Calculated properties

Task: estimate the hybrid DFT (HSE06) result for interstitial H near the interfaces of the ZrO₂/SiO₂/Si(001) structure (at 2.4 Å from interface 2 into a-ZrO₂ (first SiO₂/a-ZrO₂ interface), q = +1: bonded to 1 O, q = -1: bonded to 2 Zr) (remark: one site in one model; the H stays a proton, with its electrons on the stack's own atoms; this method missed its lab check).
Answer: isotropic Zr-91 hyperfine coupling of the atom with the most spin (charge state 0) -86.4 MHz